DFT results

α-cristobalite SiO2(101) with 4.9 single silanols per nm², loss peak (mostly the antisymmetric Si-O stretch of O bonded to two Si) in the infrared difference spectrum (after less before, reacting groups only, field normal to the surface, 20 cm-1 line width) of the step O-SiMe3* + Al2Me6 → O-Al2Me5* + SiMe4 (earlier: SiMe3(NMe2) binds at O-H and loses NMe2 as HNMe2), 1.6 nm² cell
functional: r2SCAN+rVV10
remark: not checked against measurements; the product may have lower forms
per-cell reduction in infrared intensity IIR, from peak height as a single-line equivalent: 270 km/mol